DFT results

Compound  Theory  Remark  Result
(1 -1 3)//(-2 -3 4) asymmetric boundary (41°) in MnP-structured RhSi  r²SCAN  not checked against measurements  GBE 1.29 J m⁻²
Σ5 (210)[001] symmetric tilt grain boundary in diamond-cubic Si  RPA  not checked against measurements; a coarse k-mesh  grain boundary formation energy 0.448 J m⁻²
the Σ19 (331)[1-10] symmetric tilt grain boundary in rock-salt TiC  r²SCAN  not checked against measurements  GBE 2.05 J m⁻²; excess volume per unit interface area 0.34 angstrom
Σ35 (513)[11-2] symmetric tilt grain boundary in L12 Al3Sc  r²SCAN  not checked against measurements  GBE 1.057 J m⁻²; excess volume per unit interface area 0.42 angstrom